First-principles data

| Crystal | Symmetry | Functional | Result |
|---|---|---|---|
| Ga4IrNiY2 | Amm2 | DFT (r2SCAN) | average QTAIM charge of Y 1.68 e; average QTAIM charge of Ni -0.86 e; average QTAIM charge of Ir -1.73 e; average QTAIM charge of Ga -0.19 e |
| AuCu4Mn | F-43m | DFT (r2SCAN) | average QTAIM charge of Mn 0.94 e; average QTAIM charge of Cu -0.07 e; average QTAIM charge of Au -0.64 e |
| Co3Pd2Ga8 | Cmmm | DFT (r2SCAN) | average QTAIM charge of Co -0.46 e; average QTAIM charge of Pd -0.83 e; average QTAIM charge of Ga 0.38 e |
| K4SiP4S12 | C2/c | r²SCAN+rVV10 | average QTAIM charge of K 0.85 e; average QTAIM charge of Si 2.65 e; average QTAIM charge of P 1.47 e; average QTAIM charge of S -0.99 e |
| CoNaRb2H6 | Fm-3m | DFT (r2SCAN) | average QTAIM charge of Rb 0.77 e; average QTAIM charge of Na 0.86 e; average QTAIM charge of Co 0.54 e; average QTAIM charge of H -0.49 e |
| Rb3KTh2Te6 | C2/m | r²SCAN+rVV10 | average QTAIM charge of Rb 0.79 e; average QTAIM charge of K 0.78 e; average QTAIM charge of Th 2.06 e; average QTAIM charge of Te -1.21 e |
| PdNa2O3 | C2/m | DFT (r2SCAN) | average QTAIM charge of Na 0.86 e; average QTAIM charge of Pd 1.42 e; average QTAIM charge of O -1.05 e |
| Zr2C | P-3m1 | DFT (r2SCAN) | average QTAIM charge of Zr 1.12 e; average QTAIM charge of C -2.23 e |
| Ru2CaSr3O9 | P21/c | DFT (r2SCAN) | average QTAIM charge of Sr 1.63 e; average QTAIM charge of Ca 1.55 e; average QTAIM charge of Ru 2.11 e; average QTAIM charge of O -1.18 e |
| Ni3Zr | R-3m | DFT (r2SCAN) | average QTAIM charge of Zr 1.61 e; average QTAIM charge of Ni -0.54 e |
| TlScCl4 | P2/c | r²SCAN+rVV10 | average QTAIM charge of Tl 0.79 e; average QTAIM charge of Sc 2.01 e; average QTAIM charge of Cl -0.70 e |
| Zn3Rh4Si | R-3m | DFT (r2SCAN) | average QTAIM charge of Rh -0.58 e; average QTAIM charge of Zn 0.50 e; average QTAIM charge of Si 0.84 e |
| ZrPbO4 | I41md | DFT (r2SCAN) | average QTAIM charge of Pb 2.21 e; average QTAIM charge of Zr 2.73 e; average QTAIM charge of O -1.24 e |
| ordered SrAu2In0.5Al1.5 | P-4m2 | DFT (r2SCAN) | average QTAIM charge of Sr 1.43 e; average QTAIM charge of Au -1.89 e; average QTAIM charge of In 0.31 e; average QTAIM charge of Al 1.46 e |
| TiAcCsS4 | P21/m | r²SCAN+rVV10 | average QTAIM charge of Cs 0.83 e; average QTAIM charge of Ac 2.10 e; average QTAIM charge of Ti 1.77 e; average QTAIM charge of S -1.17 e |
| Ag8Ge | I4/mmm | DFT (r2SCAN) | average QTAIM charge of Ag 0.00 e; average QTAIM charge of Ge 0.00 e |
| PTeS3 | P21/c | r²SCAN+rVV10 | average QTAIM charge of P 1.29 e; average QTAIM charge of Te 0.68 e; average QTAIM charge of S -0.66 e |
| Sc6AsS5 | C2/m | DFT (r2SCAN) | average QTAIM charge of Sc 1.64 e; average QTAIM charge of As -1.82 e; average QTAIM charge of S -1.60 e |
| La6SbTe5 | C2/m | r²SCAN+rVV10 | average QTAIM charge of La 1.51 e; average QTAIM charge of Sb -1.78 e; average QTAIM charge of Te -1.46 e |
| Sn2La5C2 | Pbam | DFT (r2SCAN) | average QTAIM charge of La 1.27 e; average QTAIM charge of Sn -1.89 e; average QTAIM charge of C -1.28 e |
| Mn2Ti3Nb(PO4)6 | R3 | r²SCAN+U | average QTAIM charge of Mn 1.62 e; average QTAIM charge of Ti 2.19 e; average QTAIM charge of Nb 2.95 e; average QTAIM charge of P 3.90 e; average QTAIM charge of O -1.51 e |
| ZnCuLa2 | P4/mmm | DFT (r2SCAN) | average QTAIM charge of La 1.17 e; average QTAIM charge of Cu -1.21 e; average QTAIM charge of Zn -1.13 e |
| Ni7Hf | Fm-3m | DFT (r2SCAN) | average QTAIM charge of Hf 1.49 e; average QTAIM charge of Ni -0.21 e |
| Al3Co8Fe4Si | R-3m | DFT (r2SCAN) | average QTAIM charge of Fe 0.29 e; average QTAIM charge of Co -0.89 e; average QTAIM charge of Al 1.95 e; average QTAIM charge of Si 0.13 e |
| SnV2WO8 | Cmmm | r²SCAN+U | average QTAIM charge of Sn 2.58 e; average QTAIM charge of V 2.03 e; average QTAIM charge of W 3.24 e; average QTAIM charge of O -1.23 e |
| Mg3Ti4P6O24 | P-1 | r²SCAN+U | average QTAIM charge of Mg 1.79 e; average QTAIM charge of Ti 2.14 e; average QTAIM charge of P 3.90 e; average QTAIM charge of O -1.55 e |
| PtEuH6 | R-3m | DFT (r2SCAN) | average QTAIM charge of Eu 1.60 e; average QTAIM charge of Pt 0.02 e; average QTAIM charge of H -0.27 e |
| Ag3Au8Al2 | P2/m | DFT (r2SCAN) | average QTAIM charge of Ag 0.21 e; average QTAIM charge of Au -0.60 e; average QTAIM charge of Al 2.08 e |
| C15 W2Zr | - | DFT (r2SCAN) | average QTAIM charge of Zr 1.54 e; average QTAIM charge of W -0.77 e |
| Sc2Se3 | P21/m | r²SCAN+rVV10 | average QTAIM charge of Sc 1.79 e; average QTAIM charge of Se -1.19 e |
| VTaB2 | Amm2 | DFT (r2SCAN) | average QTAIM charge of Ta 1.18 e; average QTAIM charge of V 1.04 e; average QTAIM charge of B -1.11 e |
| Sn2InMg2 | Cmmm | DFT (r2SCAN) | average QTAIM charge of Mg 1.49 e; average QTAIM charge of In -0.65 e; average QTAIM charge of Sn -1.16 e |